First-principles data

According to r2SCAN, neutral V(N) in cubic Zr4BN3 [Pm-3m, #221] (N-rich conditions) has a defect formation enthalpy ΔH_f of 3.8 eV.